compound	space group	case	theory	remark	result
intermetallic Cr3Mg4Al4	No. 8	using the Cr3Al4In4 cell parameters	r2SCAN	-	average DOS within approximately ±0.4 eV of the Fermi level 0.431 states/eV per atom; spin polarization ratio near the Fermi energy -26.20 %; highest spin magnetic moment among all atomic sites 3.844 μ_B
Mn2Ru5RhGa4	Cm	+3% biaxial strain in the (010) plane, other dimensions held	r2SCAN	not the ground state	average DOS within approximately ±0.4 eV of the Fermi level 0.644 states/eV per atom; spin polarization ratio near the Fermi energy 36.55 %; highest spin magnetic moment among all atomic sites 3.650 μ_B; total energy per atom referenced to zero strain 33.55 meV atom⁻¹; average in-plane stress (tensile positive) 12.29 GPa
intermetallic LaFe4Al8	No. 139	-2.25% isotropic strain within the (001) plane	PBEsol+SOC	-	average DOS within approximately ±0.4 eV of the Fermi level 0.634 states/eV per atom; highest spin magnetic moment among all atomic sites 1.379 μ_B; largest single-atom μ_orb (magnitude) 0.047 μ_B
cobalt oxide Co2O	No. 58	-	HSE06	-	average DOS within approximately ±0.4 eV of the Fermi level 0.264 states/eV per atom; spin polarization ratio near the Fermi energy -49.61 %; highest spin magnetic moment among all atomic sites 2.251 μ_B
niobium sulfide NbS2	No. 187	[11-20], [1-100] shear strain component = +4.5%	r2SCAN+D3(BJ)	-	average DOS within approximately ±0.4 eV of the Fermi level 0.676 states/eV per atom; total energy per atom referenced to zero strain 6.996 meV atom⁻¹; shear stress component 2.666 GPa
intermetallic Fe14AlSn	No. 65	+2% isotropic strain within the (010) plane	HSE06	-	average DOS within approximately ±0.4 eV of the Fermi level 0.354 states/eV per atom; spin polarization ratio near the Fermi energy -46.26 %; highest spin magnetic moment among all atomic sites 2.996 μ_B
tantalum tungsten oxide TaWO4	No. 31	-	SCAN	-	average DOS within approximately ±0.4 eV of the Fermi level 0.312 states/eV per atom
Ru2SrGeAs	No. 42	Fmm2 ordering	r2SCAN	-	average DOS within approximately ±0.4 eV of the Fermi level 0.451 states/eV per atom; total energy with respect to the I4mm-ordered phase 0.107 meV atom⁻¹
zirconium molybdenum silicide ZrMoSi	No. 62	-1% isotropic strain within the (100) plane	r2SCAN	-	average DOS within approximately ±0.4 eV of the Fermi level 0.429 states/eV per atom; total energy per atom referenced to zero strain 3.583 meV atom⁻¹; average in-plane stress (tensile positive) -3.376 GPa
manganese nickel germanide MnNi4Ge6	No. 121	-	HSE06	-	average DOS within approximately ±0.4 eV of the Fermi level 0.323 states/eV per atom; spin polarization ratio near the Fermi energy -12.44 %; highest spin magnetic moment among all atomic sites 4.481 μ_B
Si5Se5S	No. 8	using the Ge5Se5S cell parameters	LDA	-	average DOS within approximately ±0.4 eV of the Fermi level 0.355 states/eV per atom
intermetallic Ni5In2	No. 66	-1.5% isotropic strain within the (001) plane	r2SCAN+rVV10	-	average DOS within approximately ±0.4 eV of the Fermi level 0.881 states/eV per atom; total energy per atom referenced to zero strain 4.961 meV atom⁻¹; average in-plane stress (tensile positive) -4.055 GPa
La4Ba4Sb3As	No. 38	-	PBEsol	-	average DOS within approximately ±0.4 eV of the Fermi level 1.072 states/eV per atom
yttrium lutetium chromium oxide YLuCr2O8	No. 119	treated as non-magnetic	SCAN	-	average DOS within approximately ±0.4 eV of the Fermi level 0.792 states/eV per atom
niobium indium oxide Nb3InO9	No. 183	-	MVS	-	average DOS within approximately ±0.4 eV of the Fermi level 0.324 states/eV per atom
intermetallic Pt4CoNi	No. 129	[110], [001] shear strain component = +1.5%	PBEsol	-	average DOS within approximately ±0.4 eV of the Fermi level 1.219 states/eV per atom; spin polarization ratio near the Fermi energy -35.36 %; highest spin magnetic moment among all atomic sites 2.011 μ_B; total energy per atom referenced to zero strain 1.261 meV atom⁻¹; shear stress component 1.966 GPa
La3GeS2	C2/c	-	r2SCAN	-	average DOS within approximately ±0.4 eV of the Fermi level 0.339 states/eV per atom; total energy with respect to the Immm-ordered phase -0.517 meV atom⁻¹
Ge5Si4C3	No. 6	[001], [010] shear strain component = +1.8%	vdW-DF2	-	average DOS within approximately ±0.4 eV of the Fermi level 0.065 states/eV per atom
intermetallic Y12AlSn3	No. 123	-	optB88-vdW	-	average DOS within approximately ±0.4 eV of the Fermi level 1.257 states/eV per atom
SrRuO3	P63/mmc	-	PBEsol	-	average DOS within approximately ±0.4 eV of the Fermi level 0.623 states/eV per atom
intermetallic Ag2Cu4Au3Sn3	No. 156	-	PBEsol	-	average DOS within approximately ±0.4 eV of the Fermi level 0.251 states/eV per atom
Sn3TaSSe7	No. 156	-0.5% isotropic strain within the (0001) plane	BEEF-vdW	-	average DOS within approximately ±0.4 eV of the Fermi level 0.241 states/eV per atom; total energy per atom referenced to zero strain 0.484 meV atom⁻¹; average in-plane stress (tensile positive) -0.577 GPa
barium hafnium zirconium phosphide Ba3HfZr2P6	No. 12	-	HSE06	-	average DOS within approximately ±0.4 eV of the Fermi level 0.104 states/eV per atom
CMn2	No. 12	parallel spins	PBEsol	-	average DOS within approximately ±0.4 eV of the Fermi level 1.020 states/eV per atom; spin polarization ratio near the Fermi energy 40.50 %; highest spin magnetic moment among all atomic sites 1.646 μ_B